Calculated properties

1. monoclinic zirconium oxide, complex formed by aluminum replacing zirconium and aluminum replacing zirconium, charge -1, spin 1/2, about C1 symmetry, nucleus: Zr with 7 O at 2.03 to 2.33 Å, 2.22 Å from the atom with the most spin: HSE06 hybrid DFT (remark: this charge is never the stable one; the isotropic part is numerically unsure by about 3 MHz; the isotropic part lacks core polarization) smallest-magnitude principal value of the ⁹¹Zr hyperfine tensor 0.68 MHz, zirconium-91 principal hyperfine coupling (intermediate in magnitude) 1.25 MHz, ⁹¹Zr principal hyperfine coupling constant of largest magnitude -3.74 MHz
2. Mn substituting for Si at the coincidence interface of C54 TiSi2(001) with N-terminated wurtzite AlN(000-1), one solute atom per 0.79 nm², matched at 4:9 surface cells, rotated by 0.1°, AlN strained by 2.5% and 1.9%, with a the shortest axis and c the longest: r2SCAN meta-GGA (remark: not checked against measurements; an idealized interface, with no sites tried inside the AlN) impurity segregation energy at the most favourable site with respect to a substitutional lattice site in bulk TiSi2 (negative = exothermic) -1.73 eV
3. reaction Al(CH3)3* → Al(CH3)2* + CH3* on Rh(111) precovered with 1.3 hfac per nm², 1.57 nm² cell, hfac: hexafluoroacetylacetonate: rev-vdW-DF2 (remark: this method missed its lab check on clean surfaces' barriers; the clean surface's cell may differ in width) E_TS(covered) − E_TS(clean), both relative to the gas phase -0.04 eV
4. nitrogen substituting for oxygen in amorphous gallium zinc oxide with Ga:Zn = 5:1, at the position of a host O atom formerly bound to Ga (1.84 Å), Ga (1.86 Å) and Ga (2.01 Å): r2SCAN meta-GGA (remark: a learned potential made the glass; not checked against measurements, and a related check on crystals missed; one site in one model; may include the glass's own relaxation; includes a lasting rearrangement of the glass) (+/-) defect level above the top of the valence band 1.07 eV
5. a-Al2O3 between platinum (111) contacts, O atom (bonded to 2 Al at 1.66 to 1.70 Å with an angle of 145°; 4.0 Å into the amorphous Al2O3 from the electrode's outer plane) in a stack: LAK ΔSCF on r²SCAN geometries (remark: atoms' shifts narrowly missed their lab check; one small model of the interface; the oxide's binding energies are probably too high) O 1s BE (vs. E_F, calibrated to one measured line) 529.77 eV
6. amorphous In-Ga oxide (In:Ga = 3:1), 108 O atoms, defect-free, quenched sample 5: r²SCAN with semicore states (remark: such values missed their lab check; a learned potential made the glass) average magnitude of the ¹⁷O quadrupole coupling constant C_Q over all O atoms 3.13 MHz, ¹⁷O QCC C_Q (mean magnitude over the 41 oxygen atoms coordinated to 3 metal centers) 4.53 MHz, ¹⁷O QCC C_Q (mean magnitude over the 66 oxygen atoms coordinated to 4 metal centers) 2.29 MHz
7. the reaction HF* → F* + H* on Al/Cu-terminated θ-CuAl2(101): rev-vdW-DF2 (remark: this method missed its lab check) activation energy from the adsorbed reactant 0.03 eV, E_TS relative to the gas-phase reactant -0.23 eV
8. amorphous In-Zn oxide (In:Zn = 1:3), Zn atom (bonded to 4 O; to 3 O without the defect; 3.92 Å from the defect) at interstitial H (charge +1; as a hydroxyl; nearest metals Zn at 2.4 Å, Zn at 2.5 Å, In at 2.6 Å, In at 2.9 Å and Zn at 2.9 Å): r2SCAN meta-GGA (remark: such values missed their lab check; a learned potential made the glass; includes a lasting rearrangement of the glass) ⁶⁷Zn quadrupole coupling C_Q (eQV_zz/h) 30.4 MHz, quadrupolar asymmetry 0.36
9. decomposition of surface-bound Al(CH3)Cl to surface-bound AlCl and CH3 on aluminum-terminated Ni2Al3(10-11): rev-vdW-DF2 (remark: this method puts whole depositions too far uphill) reaction energy at infinite separation of the adsorbed species -0.35 eV
10. Mo3Al (space group Pm-3n), Cr3Si-type crystal, [100] tensile test, cell otherwise free to relax: DFT (PBEsol) (remark: the same calculation in r2SCAN missed its lab check; in r2SCAN an instability sets in before the peak) ideal strength in tension (first peak of the true stress vs. strain curve) 41.6 GPa
11. Si(100)-(2×1), with one H on each dimer atom, reaction Si-H* + Ni(acac)2 → Si-Ni(acac)* + Hacac (ligand exchange on a hydrogen-ended surface), 1.18 nm² cell: r²SCAN+rVV10 (remark: not checked against measurements) energetic span of the reaction path, desorption included (largest rise from any state to a later one) 1.42 eV
12. non-crystalline In–Ga–Zn oxide with [In]:[Ga]:[Zn] = 5:1:6, O atom (neighbours Zn at 2.02 Å (which has 4 O), Ga at 2.07 Å (5 O), Zn at 2.10 Å (4 O), In at 2.21 Å (5 O); 3.83 Å from the defect) at an O vacancy (charge +2; the missing O was bonded to 4 Zn; nearest metals Zn at 2.0 Å, Zn at 2.1 Å, Zn at 2.1 Å, Zn at 2.3 Å and Ga at 3.3 Å): r²SCAN ΔSCF (remark: not checked against measurements; a learned potential made the glass; without the cell's charged background, about 0.2 eV higher per unit of positive charge) E_B(O 1s) − ⟨E_B(O 1s, defect-free film)⟩ 0.16 eV
13. bare Ru(0001), band of the W-F stretch of F bonded to W (one mode per cell) at the reacting site after the step WF6 → WF5* + F*, 1.0 nm² cell: rev-vdW-DF2 (remark: the product may have lower forms) average length of the stretching bonds 1.861 Å
14. C (space group Fd-3m), interstitial N, charge 0, C2v symmetry, local vibrational mode: the highest of 2, mainly a stretch of C-N: r2SCAN meta-GGA isotopic shift in harmonic frequency on replacing the defect's ¹⁴N with ¹⁵N -28.9 cm-1, ¹²C→¹³C isotope shift of the harmonic frequency for one C atom 1.27 Å from the defect's N -37.6 cm-1
15. reaction Si3H8* → SiH3SiH2SiH2* + H* on Si-terminated CoSi2(111) precovered with 2.7 Me-amd per nm², 1.49 nm² cell, Me-amd: N,N'-dimethylacetamidinate: rev-vdW-DF2 (remark: the layer has a lower arrangement that the search missed) TS Si···H distance (bond cleavage) 1.72 Å, abs(ν_imag) at the TS, rigid slab 444 cm-1, net QTAIM charge on the adsorbate in the transition state -0.40 e, ΔE_ZPE‡ for the forward reaction -0.07 eV
16. non-crystalline In–Ga–Zn oxide with [In]:[Ga]:[Zn] = 2:3:1, O atom (bonded to 1 In, 1 Ga and 2 Zn at 1.89 to 2.15 Å), melt-quench model no. 8, without defects: LAK on r²SCAN geometries (remark: such values missed their lab check; a learned potential made the glass) nuclear quadrupole coupling constant C_Q of ¹⁷O -2.39 MHz
17. O migration along the N-terminated Rh(111)/TiN(111) coincidence interface, 16:13 coincidence cell, rotation angle 13.9°, TiN strained by -0.4% and -0.4%: RPBE (remark: the same calculation in r2SCAN missed its lab check; an idealized interface; metastable, as the host can rebuild around the defect) diffusion barrier of interstitial O along [-101] 1.12 eV, diffusion barrier of interstitial O along [1-21] 1.12 eV
18. gas-phase dissociative ionization e⁻ + Mg(SiMe3)Cl → Mg(SiMe3)⁺ + Cl + 2 e⁻: B2GP-PLYP-D3(BJ)//ωB97X-D3(BJ) (remark: not checked against measurements) 0 K thermochemical threshold energy 10.54 eV
19. rutile stannic oxide, sulfur replacing oxygen, neutral point defects, number density 1·10²⁰ cm⁻³: r²SCAN + T-matrix and Boltzmann transport (remark: this method missed its lab check) lattice thermal conductivity perpendicular to the c axis at 300 K 31.1 W/mK, lattice contribution to the thermal conductivity in the c direction at 300 K 46.1 W/mK
20. HfO2 (space group Pca21), F on O's site next to Si on Hf's site, charge +1, at a 3-fold site of O, C1 symmetry, local vibrational mode: the highest of 3: r2SCAN meta-GGA (remark: its lab check passed, but had no case like this) ²⁸Si→³⁰Si isotope shift of the harmonic frequency for the defect's Si atom -14.4 cm-1, harmonic isotopic shift on replacing ¹⁶O with ¹⁸O at a site 1.62 Å from the defect's Si -17.6 cm-1
21. transition state of the gas-phase reaction Hf(MeCp)2(CH3)2 + cyclo[NHSiH2NHSiH2] → Hf(NHSiH2NHSiH2(cyclo[C(CH3)CHCHCHCH]))(MeCp)(CH3)2, singlet path; second reactant: a molecular model of a silazane ring of two Si; surface modeled: silicon nitride: ωB97X-D3(BJ) length of the Hf-C bond being cleaved 2.64 Å, breaking-bond Hf-C MBO 0.61, length of the Si-N bond being cleaved 2.06 Å, breaking-bond Si-N MBO 0.57, interatomic distance R(Hf-N) of the incipient bond 2.22 Å, MBO(Hf···N) for the bond being formed 0.66
22. protonolysis reaction PtF6 + CH3CH(CH3)OH → Pt(CH3CH(CH3)O)F5 + HF in the gas phase: PBE0-D3(BJ)//ωB97X-D3(BJ) (remark: the same calculation in ωB97M-V missed its lab check on activation energies; DFT didn't confirm the whole path; strong spin-orbit coupling is left out) TS enthalpy at 298 K vs. separated reactants (triplet path, step 2 of 2) -31.8 kJ mol⁻¹
23. gas-phase WH3(O)Cl···BH3 adduct formed prior to ligand exchange to WH4(O) and BH2Cl, spin singlet: PW6B95-D3(BJ)//ωB97X-D3(BJ) (ωB97X-V for some structures) (remark: not checked against measurements) 298 K enthalpy referenced to the isolated reactants -138.5 kJ mol⁻¹
24. clean Al(111), Si atom (bonded to 4 O) of intact adsorbed Si(OEt)4, adsorbed at an areal density of 0.91/nm²: r²SCAN+rVV10 minimum Si–O bond length 1.61 Å, length of the longest silicon–oxygen bond 1.66 Å, height relative to the topmost heavy atom of the surface before adsorption 3.5 Å
25. reaction Al(C2H5)(Cp)* → Al(Cp)* + C2H5* on Al/Cu-terminated η2-CuAl(001) (axes b < c < a): harmonic transition-state theory on rev-vdW-DF2 (remark: this method missed its lab check on barriers) log₁₀ of the forward rate constant k_f (s⁻¹) at 200 °C 10.0, log₁₀ of the forward rate constant k_f (s⁻¹) at 300 °C 10.7, log₁₀ of the forward rate constant k_f (s⁻¹) at 400 °C 11.2, log10 k_b (s⁻¹ per site, unit coverages) at 300 °C 8.4
26. the gas-phase reaction Si(CH3)3(OCH3) + SiCl(OSiH3)3 → SiCl(CH3)3 + Si(OCH3)(OSiH3)3, second reactant: a molecular model of a chloride; surface modeled: silica: PBE0-D3(BJ)//ωB97X-D3(BJ) (remark: not checked against measurements) Δ_rH(298 K) -25.1 kJ mol⁻¹
27. O diffusion along the symmetrical [1-10] tilt boundary (Σ = 3, (112) boundary plane) in face-centred cubic Ir: RPBE (remark: the same calculation in r2SCAN missed its lab check) Q along [1-10] (formation + migration) 1.01 eV, Q along [11-1] (formation + migration) 1.66 eV, minimum activation energy over directions, referenced to bulk diffusion -1.62 eV, ΔQ + E_seg for the direction of lowest activation energy, with ΔQ = Q_gb − Q_bulk -2.19 eV
28. gaseous TiBr4, name: titanium tetrabromide: G0W0@ωB97X-D3(BJ)//ωB97X-D3(BJ) (remark: not checked against measurements) binding energy of occupied level 7, counted from the highest, with levels of like energy grouped 24.7 eV
29. non-crystalline In–Ga–Zn oxide with [In]:[Ga]:[Zn] = 1:3:2, O atom (bonded to 2 Ga and 1 Zn; 3.08 Å from the defect) at an O vacancy with one H 3.8 Å away (charge -1; as H on metal; the missing O was bonded to 3 Ga; the metals nearest to the vacant site are Ga at 1.4 Å, In at 2.1 Å, Zn at 2.4 Å, Ga at 3.3 Å and Ga at 3.4 Å): r2SCAN meta-GGA (remark: not checked against measurements; a learned potential made the glass; metals trap two of the electrons, and in HSE06 such forms are almost never as stable as charge +1; without the cell's charged background, about 0.2 eV higher per unit of positive charge; with the core hole its sign may differ) initial-state ΔBE(O 1s) vs. the O mean in the defect-free film 0.03 eV, initial-state O 1s core-level shift (CLS) from the same atom's binding energy in the pristine structure 0.01 eV
30. single Pb atom on freestanding h-BN monolayer with a 21.8° tilt grain boundary of pentagon-heptagon (5-7) pairs containing N-N bonds, adsorbed from above, 96-atom sheet supercell: r²SCAN+rVV10 (remark: the cell has a second, opposite boundary) top filled electronic level, measured from the vacuum level on the side where the atom sits -5.02 eV, energy of the lowest unoccupied state referenced to the atom-side vacuum level -2.86 eV
31. β-Si3N4(0001) with NH2 and NH coverages of 6.0 and 6.0 nm⁻², band of the Si-N stretch of NH2 bonded to Si (mixed with the bend of NH bonded to two Si; motion of the slab's own bonds; 2 modes per cell) at the reacting site after the step N-HfCl3* + NH3 → N-HfCl2(NH2)* + HCl (earlier: HfCl4 binds at N-H and loses Cl as HCl), supercell cross-section 1.5 nm²: r²SCAN+rVV10 (remark: such values missed their lab check in r2SCAN+rVV10; the product may have lower forms) lowest harmonic frequency in the band 805 cm-1, ν̃_harm of the band's highest-wavenumber component 828 cm-1
32. ordered AlSb0.75As0.25 (space group P-43m), zirconium replacing aluminum, chemically ordered alloy: DD-RSH-CAM (remark: spin-orbit coupling matters here, and is left out; less sure for a partly filled d or f shell; this method missed its lab check) (+/0) defect level above the top of the valence band 0.88 eV, (+/0) defect level below the bottom of the conduction band 0.59 eV